Computed values

ωB97X-D3(BJ) gives gaseous NbF5(NH3) (name: amminepentafluoroniobium) a shortest Nb–F bond length (central atom to ligand) of 1.843 angstrom, a longest Nb–F distance from the central atom to a ligand of 1.876 angstrom, a R_Nb–N of 2.325 angstrom, a F-Nb-F bond angle (min.) of 88 °, a max. bond angle F-Nb-F of 161 ° and a smallest fluorine–niobium–nitrogen angle of 80 °.

ωB97X-D3(BJ) predicts that gaseous NbF3Cl2⁺ (doublet, cation of: dichlorotrifluoroniobium) has a shortest Nb–F bond length (central atom to ligand) of 1.789 angstrom, a longest Nb–F distance from the central atom to a ligand of 1.805 angstrom, a shortest Nb–Cl bond length (central atom to ligand) of 2.358 angstrom, a longest Nb–Cl distance from the central atom to a ligand of 2.404 angstrom, an angle Cl-Nb-Cl of 64 ° and a smallest chlorine–niobium–fluorine angle of 86 °.

PBE0-D3(BJ) gives gaseous NbF5 a shortest Nb-F bond length (center to ligand) of 1.830 angstrom, a longest center-to-ligand Nb-F distance of 1.863 angstrom, a partial charge on the central Nb from IAO population analysis of 2.21 e and a net Bader charge on the Nb center of 3.12 e.

ωB97X-D3(BJ) gives gaseous NbF5(OH2) (name: aquapentafluoroniobium) a shortest Nb–F bond length (central atom to ligand) of 1.832 angstrom, a longest Nb–F distance from the central atom to a ligand of 1.880 angstrom, a R_Nb–O of 2.294 angstrom, a F-Nb-F bond angle (min.) of 88 °, a max. bond angle F-Nb-F of 168 ° and a smallest fluorine–niobium–oxygen angle of 76 °.